Computed values

SrNiSn2Pb [Imm2] by OFR2 (remark: doubtful: it includes the strain energy of another functional's geometry) → ΔEf -0.39 eV/atom
ordered Rb0.75K0.25InSbH [R3m] by AM05 (remark: doubtful: it includes the strain energy of another functional's geometry) → ΔEf -0.32 eV/atom
Sn3P4 [R-3m] by GAM (remark: doubtful: it includes the strain energy of another functional's geometry) → ΔEf 0.18 eV/atom
YbNi2Sn [Pm-3m] by r2SCAN (remark: doubtful) → ΔEf -0.20 eV/atom
Ga2SSeTe [Cm] by HSE06 → ΔEf -0.60 eV/atom
InGaSSe2 [R3m] by r2SCAN+D3(BJ) → ΔEf -0.75 eV/atom
Nb2GeO6 [Cc] by PBEsol → ΔEf -2.39 eV/atom
CoIr2Cu3Al3 [Fmm2] by r2SCAN → ΔEf -0.37 eV/atom
Pb2SBr2 [Cmcm] by MACE-MPA-0 (machine-learned potential) (remark: doubtful: it includes the strain energy of another functional's geometry) → ΔEf -0.86 eV/atom
Ti6RuFe [I4/mmm] by PBEsol → ΔEf -0.27 eV/atom
KO3I [P21/m] by MACE-MPA-0 (machine-learned potential) → ΔEf -1.14 eV/atom [experimental value: formation enthalpy -508.2 kJ/mol (monoclinic, 298 K)]
HfZrNb2N4 [P3m1] by HSE06 (remark: doubtful: it includes the strain energy of another functional's geometry) → ΔEf -1.48 eV/atom
In3AlSb4 [R3m] by PBEsol (remark: doubtful: it includes the strain energy of another functional's geometry) → ΔEf -0.08 eV/atom
Hf4Mn2FeCo5 [C2/m] by r2SCAN (remark: doubtful) → ΔEf -0.31 eV/atom
IrTe5 [C2/m] by r2SCAN → ΔEf -0.12 eV/atom
SnHg3Mg4S6Te2 [I4mm] by PBEsol → ΔEf -0.67 eV/atom
VSnPtSe6 [Cm] by r2SCAN+D3(BJ) → ΔEf -0.53 eV/atom
AgAu3GeSb3 [Pm-3m] by vdW-DF-C09 (remark: doubtful: it includes the strain energy of another functional's geometry) → ΔEf 0.20 eV/atom
Au2GeSb [R-3m] by SCAN+rVV10 (remark: doubtful: it includes the strain energy of another functional's geometry) → ΔEf -0.08 eV/atom
W4Ni9 [R-3m] by PET-OMat-S (machine-learned potential) → ΔEf -0.03 eV/atom
BaPtZn [P63/mmc] by LDA (remark: doubtful: it includes the strain energy of another functional's geometry) → ΔEf -0.57 eV/atom
Ag2HgSnS2Se2 [C2] by PBEsol+D3 (remark: doubtful: it includes the strain energy of another functional's geometry) → ΔEf -0.25 eV/atom
SrAgIn2 [R-3m] by HSE06 (remark: doubtful: it includes the strain energy of another functional's geometry) → ΔEf -0.32 eV/atom
Sc3Au2Al2Zn2 [Cm] by BLYP (remark: doubtful: it includes the strain energy of another functional's geometry) → ΔEf -0.62 eV/atom
Y3Pd3Si2Ge [P-62m] by MS-B86bl (remark: doubtful: it includes the strain energy of another functional's geometry) → ΔEf -0.98 eV/atom
Zn7S4Se3 [R3m] by HSE06 → ΔEf -0.92 eV/atom
Hg3Te2Se [Pm] by LDA (remark: doubtful: it includes the strain energy of another functional's geometry) → ΔEf -0.13 eV/atom
SrAu3Sn2 [C2/m] by LDA (remark: doubtful: it includes the strain energy of another functional's geometry) → ΔEf -0.47 eV/atom
ZrIr [Cmcm] by PET-MAD-S 1.6 (machine-learned potential) → ΔEf -0.97 eV/atom
ordered Hf1.5Zr1.5CP [Cm] by PET-OMAD-S (machine-learned potential) → ΔEf -1.13 eV/atom
RhCo4Al5 [P4/mmm] by r2SCAN+rVV10 (remark: doubtful: it includes the strain energy of another functional's geometry) → ΔEf -0.65 eV/atom
ordered Mg0.8Zn0.2S0.8Te0.1Se0.1 [Cm] by MACE-MPA-0 (machine-learned potential) → ΔEf -1.24 eV/atom